First-principles data

Task: estimate the rev-vdW-DF2 result for the band of the wag of NH2 bonded to Si (mixed with the Si-N stretch of NH2 bonded to Si; 2 modes per cell) at the reacting site after the step N-H* + HfCl4 → N-HfCl3* + HCl on fully passivated Si(100)-2×1 with one NH$_2$ on each dimer atom along one side of the row and one H on each along the other (cell area 1.2 nm²) (remark: not checked against measurements; the product may have lower forms).
Answer: per-cell infrared absorption intensity for light polarized normal to the surface 40 km/mol

Q: What does r2SCAN give for an O atom (bonded to 1 Ga and 3 Zn; 3.92 Å from the defect) at interstitial H (charge +1; as a hydroxyl; nearest metals Ga at 2.4 Å, Zn at 2.4 Å, Ga at 2.6 Å, In at 2.9 Å and Ga at 3.1 Å) in amorphous In-Ga-Zn oxide (In:Ga:Zn = 1:3:6) (remark: not checked against measurements; a learned potential made the glass; without the cell's charged background, about 0.2 eV higher per unit of positive charge; with the core hole its sign may differ)?
A: The O 1s binding energy shift without final-state effects, relative to the O average in the defect-free film is 0.62 eV and the initial-state contribution to the O 1s binding energy shift, referenced to the same atom with no defect present is 0.11 eV.

Task: estimate the r2SCAN-D4//ωB97X-D3(BJ) result for the gas-phase dissociation Ga(tBu)2 → Ga(tBu) + tBu (remark: not checked against measurements).
Answer: ΔE$_{diss}$(0 K) 0.96 eV

Q: What does LAK on r2SCAN geometries give for an In atom (bonded to 6 O at 2.10 to 2.21 Å) in a-InGaZnO$_4$ obtained at a quenching rate of 270 K ps⁻¹ (defect-free quenched configuration #4) (remark: such values missed their lab check, which had only other elements; a learned potential made the glass)?
A: The indium-115 quadrupolar coupling C_Q is -144 MHz.

Q: What does r2SCAN give for breithauptite (NiSb) (remark: not checked against measurements)?
A: The e-ph coupling constant is 0.277, the a-axis transport EPC constant is 0.304, the transport EPC constant λ$_{tr}$ (c axis) is 0.342 and the ω$_{ln}$ (log-averaged phonon frequency) is 14.5 meV.

Task: estimate the r2SCAN+rVV10 result for an N atom (bonded to N) of intact adsorbed N2 on Ir(111), with a quarter layer of O in fcc hollows (2×2) (coverage 0.98 per nm²).
Answer: d_N-N 1.11 angstrom and vertical offset Δz from the highest non-H atom of the pre-adsorption surface 1.9 angstrom

Q: What does r2SCAN give for an As$_\text{O}$ center in monoclinic HfO$_2$ (4-coordinate O site, mean O–Hf bond length 2.20 Å, spin-only moments 0 μB (charge +3) and 1 μB (charge +2), charge +2 in a higher-lying local minimum) (remark: it has rearranged away from the named sites; one charge is never the lowest (negative U); the host also self-traps holes; such energies were too low in their lab check)?
A: The vertical optical emission energy, defect to valence band, charge +2 before capture is 1.10 eV.

Task: estimate the PBEsol on HSE06 geometries result for Ni on In's site in bixbyite In2O3 (Ia-3) (charge 0, spin 1/2, on the In site with 6 O at a mean 2.18 Å, about Ci symmetry, nucleus: Ni with 6 O at 1.96 to 2.18 Å, part of the defect and with the most spin) (remark: transition-metal guests' couplings missed their lab check; the orbital term is left out, and may be large).
Answer: ⁶¹Ni anisotropic hyperfine interaction constant b (A$_∥$ = a + 2b) -61.9 MHz

Task: estimate the ωB97M-V//ωB97X-D3(BJ) result for the gas-phase dissociation TiCl3(O2CH) → TiCl3 + O2CH (remark: not checked against measurements).
Answer: ΔE$_{diss}$(0 K) 3.82 eV

Task: estimate the LAK + defect scattering theory result for a Br$_\text{Mo}$ center in Mo (Im-3m, no. 229).
Answer: specific residual resistivity (dilute limit) 10.1 μΩ cm per at.%

Q: What does one-shot HSE06 on r2SCAN+rVV10 orbitals and geometries give for an unsupported 6-cation-layer ZrO$_2$ (-111) slab cleaved from the monoclinic P21/c phase (unpassivated, 44 Å² cell containing 2 Y_Zr and 1 oxygen vacancy, dopants in the second cation layer from the surface) (remark: not checked against measurements; the k-mesh can miss a band edge)?
A: The dopant-side surface ionization potential is 7.08 eV, the ionization energy (IE) on the side opposite the dopants is 7.59 eV, the E$_{vac}$ − E$_{CBM}$ at the surface near the dopants is 1.90 eV, the electron affinity χ on the far side of the film is 2.41 eV and the calculated energy band gap (counting any surface states) is 5.2 eV.

Task: estimate the PBEsol on HSE06 geometries result for a V$_\text{Ti}$ center in rutile TiO$_2$ (P4$_2$/mnm, no. 136) (charge -1, spin 1/2, about C1 symmetry, nucleus: O with 1 O at 1.30 Å and 1 Ti at 2.24 Å, part of the defect and with the most spin) (remark: this charge is never the stable one; the state is in doubt).
Answer: ¹⁷O Fermi contact term -22.0 MHz, ¹⁷O anisotropic HFCC A$_{aniso}$ (A∥ = A$_{iso}$ + 2A_aniso) -83.5 MHz, e²qQ/h for ¹⁷O 14.2 MHz and Voronoi spin population of the atom 0.502 electrons

Task: estimate the PBEsol result for indium-doped AlN, hexagonal BN-like polymorph with planarity enforced, 16.7% cation-site doping (epitaxially strained to the (0001) plane of the wurtzite phase at +2% biaxial strain, single Al$_{40}$In$_8$N$_{48}$ SQS) (remark: not checked against measurements).
Answer: cell length a 3.242 angstrom and lattice parameter c 4.527 angstrom

Task: estimate the PBEsol + Kubo-Greenwood result for a random distribution of nitrogen vacancies in HfN (Fm-3m, no. 225) (mean over directions with stationary atoms, defect-to-lattice-site ratio 12.0:100, or 24% of the nitrogen positions) (remark: not checked against measurements).
Answer: residual resistivity ρ$_0$ 133 micro-ohm cm and ratio of residual resistivity ρ$_0$ to defect content 11 μΩ cm per % of sites

Task: estimate the HSE06 result for N on Al's site in wurtzite AlN (P63mc) (net spin 1 μB at charge +3 and 0 μB at charge +2, in a metastable form at charge +2).
Answer: (+3/+2) CTL above the VBM 0.55 eV and (+3/+2) CTL below the CBM 5.05 eV

Task: estimate the scalar-relativistic r2SCAN result for the Mn–Co pair (neutral atoms, isolated) (lowest electronic state found, unrestricted calculation).
Answer: expectation value of S² at a separation of 0.6 Å 6.00, expectation value of S² at a separation of 0.7 Å 6.03, expectation value of S² at a separation of 0.8 Å 6.03, expectation value of S² at a separation of 0.9 Å 2.18, expectation value of S² at a separation of 1 Å 2.01 and expectation value of S² at a separation of 1.1 Å 2.01

Q: What does r2SCAN+rVV10 give for Sc-doped GaN in the planar-constrained layered hexagonal phase (41.7% cation substitution, dopants sequentially filling neighboring (0001) planes) (no external stress, supercell composition Ga$_{28}$Sc$_{20}$N$_{48}$)?
A: The mean Bader net atomic charge on scandium is 1.89 e, the mean Bader net atomic charge on gallium is 1.67 e and the mean Bader net atomic charge on nitrogen is -1.76 e.

Q: What does r2SCAN-D4//ωB97X-D3(BJ) give for gaseous FeOCl2 (name: dichlorooxoiron)?
A: The ΔE$_{elec}$(triplet − quintet) is 0.11 eV.

Q: What does RPBE//rev-vdW-DF2 give for the ALD surface step Ti(CH$_3$)$_2$Cl$_2$* + H* → Ti(CH$_3$)Cl$_2$* + CH$_4$* on the Al-terminated γ-TiAl(110) slab (remark: this method puts whole depositions too far uphill; may include the slab's own magnetism)?
A: The reaction energy for separately adsorbed reactants and products is -0.24 eV.

Q: What does transition-state theory on r2SCAN+rVV10 give for the reaction Ru(EtCp)2 → Ru(EtCp)* + EtCp* (Ru(EtCp)2 = bis(ethylcyclopentadienyl)ruthenium) at a full inhibitor layer of hexanethiol (bound by HexSH → C6H13S* + ½ H2; 6.1 per nm²) on clean (111) facet of Cu (cell footprint 1.48 nm², gas pressure set to 10 Pa) (remark: not checked against measurements; from a constrained structure, not a true saddle; the inhibitors move aside, over an unknown barrier; with estimated vibrations)?
A: The lg(A/s⁻¹) for the forward reaction of the adsorbed reactant, T = 250 °C is 13.9 and the log10 of the forward rate constant from the adsorbed state (s⁻¹) at 250 °C is -96.4.

Task: estimate the rev-vdW-DF2 on r2SCAN+rVV10 geometries result for one triplet O2 molecule in amorphous Si4O5N2 (at one cell's bottleneck, in a ring of 8 Si, 3 N and 5 O atoms, centred 1.96 Å from the nearest atom of the undisturbed glass, closest contact O to O 2.42 Å) (remark: not checked against measurements; a learned potential made the glass; the search can miss sites where the gas takes an electron or reacts).
Answer: activation energy of permeability (peak of the lowest-barrier path across the glass, gas-phase reference) 0.88 eV and overall diffusion barrier along the optimal minimum-energy path (MEP) through the glass, referenced to the lowest-energy site 1.00 eV

Q: What does ωB97X-D3(BJ) give for gaseous SnCl2⁺ (doublet, cation of: tin dichloride)?
A: The Hirshfeld charge of the tin atom is 0.92 e, the Hirshfeld charge on each Cl atom is 0.04 e, the Sn Hirshfeld spin population is 0.53 and the unpaired spin population on each chlorine from Hirshfeld analysis is 0.24.

Task: estimate the r2SCAN result for Si on Hf's site in HfZrO4 (Pc) (polar orthorhombic phase, Hf and Zr in alternate (001) planes, charge 0, C1 symmetry, local vibrational mode: the 2nd highest of 3) (remark: the structure may be metastable in r2SCAN).
Answer: squared amplitude of the normalised mass-weighted eigenvector on one O atom at a distance of 1.63 Å from the defect Si 0.45, proportion of the vibrational mode's kinetic energy localised on the silicon of the defect 0.37 and squared amplitude of the normalised mass-weighted eigenvector on one O atom at a distance of 1.64 Å from the defect Si 0.12

Q: What does transition-state theory on optB88-vdW//r2SCAN+rVV10 give for the reaction [C2H5O]* + Hf(NEtMe)4 → NEtMe* + [C2H5O]Hf(NEtMe)3 (Hf(NEtMe)4 = tetrakis(ethylmethylamido)hafnium) at a full inhibitor layer of ethanol (bound by EtOH → C2H5O* + ½ H2; 6.7 per nm²) on bare W(110) (1.48 nm² cell, gas at 10 Pa) (remark: not checked against measurements; a structure isn't fully relaxed; an inhibitor lifts off the surface, over an unknown barrier; from a constrained structure, not a true saddle; with estimated vibrations)?
A: The log10 of the forward rate constant from the adsorbed state (s⁻¹) at 250 °C is -37.3.

Task: estimate the ωB97M-V//ωB97X-D3(BJ) result for gaseous V(SH)2 (name: bis(sulfanyl)vanadium).
Answer: E(anion, optimized) − E(anion, neutral geometry) -0.08 eV

Task: estimate the RPBE on r2SCAN+rVV10 geometries result for an MFM capacitor at V = 0 (film: Pca21 Hf$_{0.5}$Zr$_{0.5}$O$_2$ (001), both electrodes: Cu (111)) (8 cation layers, ordered cation arrangement, fcc copper pseudomorphic to the film, single ferroelectric domain, abrupt junctions, P relative to centrosymmetric cubic fluorite) (remark: the same calculation in HSE06 missed its lab check).
Answer: Φ$_n$ (P pointing away from the interface) 1.81 eV, n-type Schottky barrier with polarisation pointing towards the interface 2.25 eV, p-type Schottky barrier with polarisation pointing away from the interface 2.36 eV and p-type SBH (polarization into the interface) 1.92 eV

Task: estimate the r2SCAN+rVV10//PBE0-D3(BJ) result for the gas-phase reaction Zn(C2H5)(acac) → Zn(acac) + C2H5 (acac: acetylacetonate) (remark: not checked against measurements).
Answer: ΔH$_r$(T = 298 K) 262.5 kJ/mol

Task: estimate the harmonic transition-state theory on RPBE//rev-vdW-DF2 result for the RhF dissociation step (RhF(a) → Rh(a) + F(a)) on Rh(111) with an existing boron adlayer of 23.8 atoms/nm² (surface cell area 1.01 nm²) (remark: the surface itself rearranges; the layer rearranges into a lower form than its reference; an adsorbed state may be short-lived; the layer has a lower arrangement that the search missed; the saddle has no imaginary mode on a rigid slab; counts from the reactant's rearranged layer).
Answer: log10 of the backward rate constant in site⁻¹ s⁻¹ at 300 °C and unit coverages -2.6

Q: What does transition-state theory on rev-vdW-DF2//r2SCAN+rVV10 (no better than guessing on published processes) give for the initial uptake of bis(ethylcyclopentadienyl)ruthenium after the inhibitor butanoic acid (100 Pa; a layer with a one-molecule gap in each cell wherever it stays, which leaves SiOCH with none) on Ru(0001) (bare) versus SiOCH, represented by methylated amorphous SiO$_2$ with 2.8 Si–CH$_3$ and 1.4 OH per nm² (precursor partial pressure 10 Pa) (remark: this method missed its lab check on sticking probabilities; first steps on ideal surfaces, not a film's selectivity; one patch of a glass that a learned potential made; the limits are for a further step that takes 1 s or no time; the slab may have a lower form; this approach missed its lab check on selectivity; uptake on Ru(0001) is rough; uptake on SiOCH may be too high)?
A: The lower limit of log10 r$_{uptake}$(Ru(0001)) − log10 r$_{uptake}$(SiOCH) at 150 °C is -7.8 and the upper bound for the uptake rate on Ru(0001) relative to that on SiOCH, as log10, at 150 °C is -4.8.

Task: estimate the r2SCAN result for wurtzite ZnO ((0001) film at -3% biaxial strain, uniform polarization reversal through the layered hexagonal structure) (remark: not checked against measurements).
Answer: polarization reversal barrier 450.0 meV per formula unit

Task: estimate the HSE06 ΔSCF on r2SCAN geometries result for an O atom (neighbours Ga at 1.86 Å (which has 4 O), Ga at 1.92 Å (4 O), In at 2.12 Å (6 O), In at 2.62 Å (6 O); 2.42 Å from the defect) at interstitial H (charge -1; as H on metal; nearest metals Ga at 1.9 Å, In at 2.0 Å, Zn at 2.5 Å, In at 3.0 Å and In at 3.1 Å) in amorphous In-Ga-Zn oxide (In:Ga:Zn = 2:1:1) (remark: not checked against measurements; a learned potential made the glass; usually not the lowest form at this charge; without the cell's charged background, about 0.2 eV higher per unit of positive charge).
Answer: O 1s binding energy relative to the average for oxygen in the defect-free film 0.39 eV

Task: estimate the PBEsol on r2SCAN geometries result for Mo-for-Zr substitution in amorphous ZrB$_2$ (unweighted average over sites) (remark: not checked against measurements; a learned potential made the glass; the electronic state varies in some hops; sites were chosen for an easy hop of the host's atom).
Answer: barrier to jump into a neighbouring Zr vacancy 2.35 eV and E$_a$(vacancy hop) − E$_a$(Zr self-hop), from barrier difference minus vacancy binding 0.92 eV